First-principles data

r2SCAN+rVV10 predicts that InSb2Se6 (P-31m, No. 162) has a calculated band gap of 0.0 eV. DD-r2SCANH with spin-orbit coupling gives Tl3CdBr2Cl3 (C2/m, No. 12) a calculated band gap of 3.3 eV. hybrid DFT (HSE06) predicts that Ba3Ir2O9 (P-3m1, No. 164) has a calculated band gap of 2.0 eV. HSE06+D3 predicts that Hg2CdSe2S (Cmc21) has a calculated band gap of 0.7 eV. GW (G0W0@r2SCAN) predicts that Zn19SnTe20 (I-4) (start: r²SCAN) has a calculated band gap of 1.6 eV. DFT (r2SCAN) predicts that Ni3Pt13Cu2 (P31m, No. 157) has a calculated band gap of 0.0 eV. hybrid DFT (HSE06) predicts that Mg8Mo16O55Te (P1) has a calculated band gap of 2.7 eV. hybrid DFT (HSE06) predicts that orthorhombic LaFeO3 (Pnma) has a calculated band gap of 3.7 eV. hybrid DFT (HSE06) gives AlBN2 (Pna21, No. 33) a calculated band gap of 6.3 eV. hybrid DFT (HSE06) gives Al3SbTe3 (C2221, No. 20) a calculated band gap of 1.9 eV. DFT (r2SCAN) gives Cs10Si4Te3 (R3m, No. 160) a calculated band gap of 1.6 eV. hybrid DFT (HSE06) gives Si5O9Te (P21, No. 4) a calculated band gap of 4.2 eV.